[r2SCAN+rVV10] C-substituted ZrO2 (monoclinic, P21/c) with a C cation fraction of 12.5%, zero pressure, one Zr28C4O64 SQS: one third of the trace of the static dielectric tensor at fixed strain = 16.7, minimum principal static dielectric constant (clamped, constant strain) = 15.7, intermediate principal value of the clamped static dielectric tensor = 16.5, highest principal static relative permittivity at constant strain = 17.9
[harmonic transition-state theory on RPBE//rev-vdW-DF2] reaction MoO* → Mo* + O* on Mo/N-terminated β-Mo2N(001) (remark: the saddle has no imaginary mode on a rigid slab): log₁₀ of the forward rate constant kf (s⁻¹) at 200 °C = 0.4, log₁₀ of the forward rate constant kf (s⁻¹) at 300 °C = 2.7, log₁₀ of the forward rate constant kf (s⁻¹) at 400 °C = 4.2, log10 of the backward rate constant in site⁻¹ s⁻¹ at 300 °C and unit coverages = 10.2
[G0W0@r2SCAN + r2SCAN relaxation energies] orthorhombic hafnium zirconate in No. 65, point defect W_{i} (remark: a lower state may be missing; spin-orbit coupling matters here, and is left out; less sure for a partly filled d or f shell; the host's gap may be too narrow; not converged with the cell's size; not checked against measurements): (0/+) donor level above the valence band = 4.07 eV, (2-/0) transition level above the valence band = 4.87 eV
[r2SCAN] a-InGaZnO (In:Ga:Zn = 4:2:3), Zn atom (bonded to 4 O; to 5 O without the defect; 2.47 Å from the defect) at interstitial H (charge -1; as H on metal; nearest metals In at 1.8 Å, In at 2.1 Å, Zn at 2.5 Å, Ga at 2.5 Å and Zn at 3.2 Å) (remark: such values missed their lab check; a learned potential made the glass; usually not the lowest form at this charge): C_Q(⁶⁷Zn) = -15.6 MHz, quadrupolar asymmetry parameter ηQ = 0.17
[r2SCAN] wurtzite aluminium nitride, point defect P_{Al}: d_min(P–N), q = 0 = 1.77 Å, magnitude of the P displacement from its lattice site for defect charge 0 = 0.11 Å, d_min(P–N), q = -2 = 1.84 Å, magnitude of the P displacement from its lattice site for defect charge -2 = 0.60 Å
[r2SCAN+rVV10] bare TiN(100), reaction MoCl5 → MoCl5* (between the inhibitors) at a full inhibitor layer of aniline (bound by aniline → C6H6N* + ½ H2; 4.5 per nm²), 1.78 nm² cell (remark: not checked against measurements): adsorbed-product state energy with respect to the isolated reactants = -1.88 eV
[RPBE//r2SCAN+rVV10] clean Rh(111), reaction H2 → H* + H* (dissociative adsorption), lateral cell area of 0.99 nm² (remark: r2SCAN+rVV10 missed its lab check on barriers; its electronic state is in doubt; r2SCAN+rVV10's magnetism here may be an artefact): activation energy from the adsorbed state = 0.02 eV, TS energy vs. separated reactants = -0.19 eV, reverse reaction barrier = 0.51 eV
[r2SCAN] (310) twin GB in NiSi (MnP prototype): shortest Ni-Ni contact = 2.36 Å, nearest-neighbour Ni–Si spacing (minimum) = 2.17 Å, shortest Si-Si contact = 2.50 Å